Simulation summary

a freestanding (110)-oriented monoclinic Hf0.5Zr0.5O2 (P21/c) thin film with a thickness of 8 cation layers (1 HCl adsorbed on each side of the slab per 38 Å² cell, alternating Hf and Zr cation planes) was studied in one-shot HSE06 on r2SCAN+rVV10 orbitals and geometries (remark: not checked against measurements; sensitive to the arrangement of H; the k-mesh can miss a band edge), where its IP (surface with the higher vacuum level) equals 8.74 eV, its ionisation energy I measured to the lower of the slab's two vacuum levels equals 8.62 eV, its EA (higher-vacuum-level surface) equals 3.32 eV, its electron affinity (EA) on the lower-vacuum-level side equals 3.19 eV and its calculated Eg (counting any surface states) equals 5.42 eV.
F adatom on free-standing monolayer 2H-WTe2 was studied in HSE06 (remark: not checked against measurements), where its binding energy of the free neutral atom to the sheet (positive if bound) equals 1.85 eV.
A C atom (in C5HF6O2; bonded to O and 2 C, and to O of the surface) of reacted hexafluoroacetylacetone (enol) (split into C5HF6O2 (on Hf and O) and H (on O)) on bare, unpassivated (001) surface of the monoclinic polymorph of HfO2 (coverage 0.95 × 10¹⁴ cm⁻²) was studied in r2SCAN on r2SCAN+rVV10 geometries (remark: the surface is metastable, as it has a lower form; other products may be lower), where its Bader atomic charge q(C) in the electronic ground state equals 1.21 e, its final-state Bader charge of C, including the core-hole charge equals 0.08 e and its change in adsorbate Bader electron population from the ground state to the core-hole state (overestimates electron transfer) equals 0.71.
*N2H4 → *NH2NH + *H on Mo(110) predosed with chlorine to 5.3 atoms nm⁻² (surface cell area 1.12 nm²) was studied in rev-vdW-DF2 (remark: not checked against measurements; the layer rearranges into a higher form than its reference, and a lower one may exist), where its reaction energy for separately adsorbed reactants and products equals -0.91 eV.
Within harmonic transition-state theory on optB88-vdW//rev-vdW-DF2, the reaction Ru(dmpd)2* → Ru(CH3C(CH)CHC(CH2)CH3)(dmpd)* + H* on Ru(0001) precovered with 0.6 dmpd per nm² (1.59 nm² cell, dmpd: 2,4-dimethylpentadienyl) (remark: the same calculation in rev-vdW-DF2 missed its lab check on clean surfaces' barriers; any barrier to entering the layer is left out; may be too fast, as any rise to the separated fragments isn't counted) is found to have a log10 of the probability of reaction per impinging gas molecule at 300 °C, provided the layer does not block it of 0.0.
Ir on In's site in InAlP2 (P-4m2) was studied in G₀W₀@r2SCAN + r2SCAN relaxation energies (remark: spin-orbit coupling matters here, and is left out; less sure for a partly filled d or f shell; not converged with the cell's size; not checked against measurements), where its (+/0) donor level above the valence band equals 0.92 eV and its (0/-) acceptor level above the valence band equals 1.47 eV.
Within LAK on r2SCAN geometries, a Zn atom (bonded to 4 O; 3.96 Å from the defect) at an O vacancy (charge 0; the missing O was bonded to 2 In and 1 Zn; nearest metals Zn at 1.6 Å, In at 1.7 Å, In at 1.8 Å, In at 3.3 Å and Zn at 3.6 Å) in amorphous In-Zn mixed oxide with a molar In-to-Zn ratio of 1:2 (remark: such values missed their lab check; a learned potential made the glass) is found to have an electric quadrupole interaction constant C_Q(⁶⁷Zn) of 33.9 MHz.
Within rev-vdW-DF2, the band of the symmetric Mo-F stretch of F bonded to Mo (one mode per cell) at the reacting site after the step O-H* + O-MoF5* → (O)2MoF4* + HF (earlier: MoF6 binds at O-H and loses F as HF) on hydroxylated α-Al2O3(0001), with 15.3 bridging OH per nm² (1.4 nm² cell) (remark: not checked against measurements; the product may have lower forms; less sure, as it couples to atoms that were held) is found to have an infrared intensity per cell for polarization perpendicular to the surface of 41 km/mol.
the reactant complex (RC) for the ligand-exchange reaction IrCl(CO)3 + Al(C2H5)3 → Ir(C2H5)(CO)3 + Al(C2H5)2Cl in the gas phase (total electron spin 0) was studied in ωB97X-D3(BJ), where its Ir–Cl separation for the bond that undergoes scission in the reaction equals 2.36 angstrom, its Mayer bond order for the iridium–chlorine bond that undergoes cleavage in the reaction equals 0.57, its Al–C separation for the bond that undergoes scission in the reaction equals 1.98 angstrom, its Mayer bond order for the aluminum–carbon bond that undergoes cleavage in the reaction equals 1.02, its r(Ir–C) for the bond made in the reaction equals 3.64 angstrom and its bond order (Mayer) of the Ir–C bond formed on going from reactants to products equals 0.00.
hexagonal TiB2 (P6/mmm) (structure type AlB2, shear plane (0001), shear direction [1-100], other σij = 0) was studied in r²SCAN, where its min. Ti-B distance at max. stress (neighbors defined at zero strain) equals 2.19 angstrom, its d_max(Ti–B) at peak stress over pairs that are neighbors at zero strain equals 2.87 angstrom, its minimum B–B distance at maximum stress among atoms that are neighbors in the unstrained crystal equals 1.74 angstrom and its longest B–B bond length at peak stress (bonds as defined in the unstrained crystal) equals 1.76 angstrom.
outward diffusion of O at the TiN(100) surface (1.4 O atoms/nm², from its most stable site up to 2.15 Å deep to that on the surface) was studied in BEEF-vdW + harmonic transition-state theory on rescaled rev-vdW-DF2 geometries and vibrations (remark: not checked against measurements; a host atom moved far off its site), where its decimal logarithm of the rate constant k in reciprocal seconds at 200 °C equals 12.6, its decimal logarithm of the rate constant k in reciprocal seconds at 300 °C equals 12.6 and its decimal logarithm of the rate constant k in reciprocal seconds at 400 °C equals 12.6.
Within r2SCAN molecular dynamics, a recoiling W atom in WSe2 (2H polytype, bonded to 6 Se, 150-atom cell at 0 K, at r2SCAN+rVV10's lattice, kicked along [0.69 0.31 -1 -0.51], 31° from pointing at a bonded neighbour, on a line that passes 1.3 Å from the Se atom 2.2 Å ahead, one trajectory after a recoil of 27.1 eV) is found to have a distance between the recoiling atom and its original site 9.44 fs into the recoil of 0.49 angstrom, a distance between the recoiling atom and its original site 14.01 fs into the recoil of 0.72 angstrom, a distance between the recoiling atom and its original site 19.03 fs into the recoil of 0.93 angstrom, a distance between the recoiling atom and its original site 28.01 fs into the recoil of 1.25 angstrom, a distance between the recoiling atom and its original site 43.05 fs into the recoil of 1.68 angstrom and a distance between the recoiling atom and its original site 62.54 fs into the recoil of 2.17 angstrom.
the gas-phase dissociative electron attachment e⁻ + GaMe3(OMe2) → GaMe2(OMe2) + CH3⁻ was studied in CCSD(T)//ωB97X-D3(BJ) (remark: not checked against measurements), where its thermochemical threshold at 0 K equals 3.32 eV.
Within rev-vdW-DF2//r2SCAN+rVV10, the etch step *WO + *Cl → WOCl(g) (the W is an adatom, and takes Cl from the terrace) on W(110) at a terrace loading of 0.9 Cl/nm² (1.13 nm² surface cell) (remark: not checked against measurements) is found to have a reaction energy to the adsorbed products, before desorption of -0.55 eV.
The Sn_Ga–Be_Ga center in monoclinic Ga2O3 (charge 0, at a 4-fold site of Ga and a 6-fold site of Ga, Cs symmetry, atom: the defect's Be, with 4 O as neighbours) was studied in RPBE at r2SCAN's lattice, where its highest local vibrational mode (LVM) frequency with only this atom allowed to move equals 721 cm⁻¹.
Within r²SCAN, F on O's site next to Hf on Y's site in cubic Y2O3 (Ia-3) (in its lowest form at each charge) (remark: the pair may not be bound; not checked against measurements) is found to have a minimum principal component of the elastic dipole tensor, charge state +2, Fermi level at the valence band maximum (positive for expansion) of -5.6 eV, a second-largest principal value of the elastic dipole tensor Pij at q = +2 with the Fermi level at the valence band edge (positive sign for expansion) of -5.0 eV and an elastic dipole tensor, max. principal value (q = +2, EF at VBM, > 0 for expansion) of -4.0 eV.